Computed values

At the GGA-PBE level, V4Ni8CuB2 in No. 121 shows a formation enthalpy of 0.0 eV atom⁻¹.

At the GGA-PBEsol level, cubic SZO in No. 221 shows a formation enthalpy of -3.4 eV atom⁻¹. As measured, SrZrO3 (Pnma) has a formation enthalpy of -422.6 kcal/mol (298 K).

At the DFT-LDA level, vanadium(III) oxyfluoride in No. 62 shows a formation enthalpy of -2.7 eV atom⁻¹.

According to GGA-PBEsol, HfMoZrTiO8 in No. 3 has a formation enthalpy of -3.0 eV atom⁻¹.

At the GGA-PBEsol level, BiAlO3 in P4mm shows a formation enthalpy of -2.2 eV atom⁻¹.

At the PET-OMAD-S (machine-learned potential) level, SnGe4Se3Te2 in No. 160 shows a formation enthalpy of -0.2 eV atom⁻¹.

At the GGA-PBEsol level, MgZnAl4O8 in F-43m shows a formation enthalpy of -2.9 eV atom⁻¹.

At the r2SCAN meta-GGA level, HfZrS2Se2 in No. 156 (remark: doubtful: it includes the strain energy of another functional's geometry) shows a formation enthalpy of -1.7 eV atom⁻¹.

According to rev-vdW-DF2, MgTl2C2 in P-3m1 has a formation enthalpy of 1.2 eV atom⁻¹.

At the DFT-LDA level, KTiPBr in No. 160 (remark: doubtful: it includes the strain energy of another functional's geometry) shows a formation enthalpy of -1.0 eV atom⁻¹.

At the GGA-PBEsol level, Li2TlBiCl6 in No. 225 shows a formation enthalpy of -1.0 eV atom⁻¹.

According to GGA-PBE, TaVO5 in No. 6 has a formation enthalpy of -2.5 eV atom⁻¹.